First-principles data

rhombohedral ordered Sn0.125Ge0.125Si0.75 (No. 160)
functional: DFT (r2SCAN)
lattice constant a: 7.931 Å
lattice constant c: 9.691 Å